First-principles data

GGA-PBEsol run on MgCdZn2O4 (P3m1) finished: length of lattice vector a = 3.305 angstrom, cell parameter along the c axis = 10.84 angstrom
GGA-PBE run on Cs2FI (No. 127) finished: volume per atom = 43.2 Å³ per atom
MACE-MPA-0 (machine-learned potential) run on ordered Ge1.5Si1.5N4 (No. 5) finished: enthalpy of formation = -0.53 eV per atom
HSE06+D3(BJ) run on InTe (No. 187), nanosheet, 3-layer-thick film finished: CBM depth below vacuum = 3.82 eV
GGA-PBEsol run on Fe2As(100) slab (No. 129), 3.6 Å slab finished: surface formation energy = 1.49 J m⁻²
PBE0 run on Cr2ZnO4 (No. 141), hydrogen-for-oxygen substitution, substitution level 1/16 (remark: doubtful) finished: computed largest energy gap near the Fermi level = 2.098 eV
DFT-LDA run on α-GeS, nanosheet, 2-layer-thick film finished: reciprocal of the direction-averaged inverse hole effective mass = 1.430 m₀
GGA-PBE run on omega-phase Ti(10-10) slab, 14.5 Å slab finished: average distance from each atom to its closest neighbor = 2.659 angstrom, slab thickness between the outermost nuclei = 12.90 angstrom, min. internuclear distance = 2.580 angstrom